Simulation summary

[r2SCAN+rVV10] α-cristobalite SiO2(101) with 4.9 single silanols per nm², reaction O-Sn(NMe2)3* → O-Sn(NMe2)(NMeCH2)* + HNMe2 (hydrogen transfer between ligands; following O-H* + Sn(NMe2)4 → O-Sn(NMe2)3* + HNMe2; the grafted Sn is bonded to one O of the surface), 1.63 nm² cell: d(H–N) at the TS (bond formed) = 1.13 angstrom, d(Sn–C) at the TS (bond formed) = 2.53 angstrom, R(C-H) in the transition-state geometry, bond broken = 1.75 angstrom, R(Sn-N) in the transition-state geometry, bond broken = 2.20 angstrom, lower bound on the imaginary mode frequency at the first-order saddle point = 361 cm⁻¹
[r2SCAN+rVV10] Si(100) (2×1) reconstructed surface with every dimer atom capped by one H, reaction Si-H* + Hf(NEtMe)4 → Si-Hf(NEtMe)3* + HNEtMe (Hf(NEtMe)4 = tetrakis(ethylmethylamido)hafnium), 1.18 nm² cell (remark: crowded by its periodic images): dTS(H–N) of the bond formed in the reaction = 1.33 angstrom, dTS(Hf–Si) of the bond formed in the reaction = 4.51 angstrom, Si–H separation at the saddle point for the bond that breaks = 1.82 angstrom, Hf–N separation at the saddle point for the bond that breaks = 2.18 angstrom, minimum possible magnitude of the transition state's imaginary frequency = 941 cm⁻¹, ZPE(TS) − ZPE(separated reactants) = 0.01 eV
[r2SCAN+rVV10] a-Al2O3 (7.2 OH/nm²) after the reaction O-H* + Mo(NtBu)2(NMe2)2 → O-Mo(NtBu)2(NMe2)* + HNMe2, reaction Mo(NtBu)2(NMe2)* + H2 → MoH(NtBu)2* + HNMe2, 2.22 nm² cell (remark: one patch of a glass that a learned potential made; the precursor's own reaction is doubtful; the slab has a lower form): dTS(H–N) of the bond formed in the reaction = 1.69 angstrom, dTS(Mo–H) of the bond formed in the reaction = 1.93 angstrom, H-H distance at the transition state, for a bond that the reaction breaks = 0.84 angstrom, Al–N separation at the saddle point for the bond that breaks = 1.94 angstrom, Mo–N separation at the saddle point for the bond that breaks = 2.80 angstrom, minimum possible magnitude of the transition state's imaginary frequency = 400 cm⁻¹
[r2SCAN+rVV10] TiN (100), bare, reaction EtSH → SEt* + H* (by S-H scission, with the H going to the surface's N; EtSH = ethanethiol), 1.16 nm² cell: dTS(H–N) of the bond formed in the reaction = 1.44 angstrom, S–H separation at the saddle point for the bond that breaks = 1.55 angstrom, minimum possible magnitude of the transition state's imaginary frequency = 794 cm⁻¹